DFT-r2SCAN gives an O atom (bonded to 2 In, 1 Ga and 1 Zn; 2.70 Å from the defect) at an O vacancy holding two H (charge 0; as two H on metals; the missing O was bonded to 1 In, 1 Ga and 1 Zn; nearest metals Zn at 2.1 Å, In at 2.1 Å, Zn at 2.7 Å, Ga at 3.0 Å and Ga at 3.1 Å) in InGaZnO4 (amorphous, quench rate = 3 K/ps) (remark: not checked against measurements; a learned potential made the glass; with the core hole its sign may differ) an initial-state O 1s binding-energy shift (relative to its element's mean in the defect-free film) of -0.23 eV and an initial-state O 1s binding-energy shift (relative to the same atom without the defect) of -0.16 eV.